HSE06@PBE predicts that Sr2BiTaO6 in Amm2 has a calculated band gap of 4.45 eV.
PW91 gives HfSiO4 (hafnium silicate) in Cmmm, no. 65 a calculated band gap of 1.94 eV. In the lab, HfSiO4 (amorphous) shows a band gap of 6.0 eV.